MgZr3P4 in P2/c, no. 13
functional: r2SCAN
Mg–P nearest-neighbor distance: 2.62 Å
Zr–P nearest-neighbor distance: 2.64 Å

CoNi2AuN in P4/mmm, no. 123
functional: r2SCAN
average volume per atom: 11.1 Å³ per atom

W3MnB4 in Pmm2, no. 25
functional: r2SCAN
fractional change in magnetic moment per fractional change in volume: 1.82
bulk modulus (K): 317 GPa

Sr2PdIn8 in P4/mmm, no. 123
functional: r2SCAN
imaginary part of the dielectric constant due to interband transitions at 0.5 eV: 89
imaginary part of the dielectric constant due to interband transitions at 0.75 eV: 84
imaginary part of the dielectric constant due to interband transitions at 1 eV: 57
imaginary part of the dielectric constant due to interband transitions at 1.25 eV: 42
imaginary part of the dielectric constant due to interband transitions at 1.5 eV: 36
imaginary part of the dielectric constant due to interband transitions at 2 eV: 19